compound	system	functional	mag. moment on the Al (atomic spheres, 6.7 fs) [Bohr magnetons]	mag. moment on the Al (atomic spheres, 13.94 fs) [Bohr magnetons]	mag. moment on the Al (atomic spheres, 22.16 fs) [Bohr magnetons]	mag. moment on the Al (atomic spheres, 30.9 fs) [Bohr magnetons]	mag. moment on the Al (atomic spheres, 40.14 fs) [Bohr magnetons]	mag. moment on the Al (atomic spheres, 51.67 fs) [Bohr magnetons]
surface obtained by adding 4.3 Cl atoms per nm² to the bare (110) face of NiAl	recoil ejection of Al from the surface, kick along the outward normal to the Al atom, which has 6 Al-Ni, 4 Al-Al and 1 Al-Cl bonds to the surface and lies 1.92 Å below the highest atom, 0.92 nm² cell at 0 K, one trajectory after a recoil of 9.264 eV	r2SCAN molecular dynamics	0.00	0.00	0.00	0.00	0.00	0.00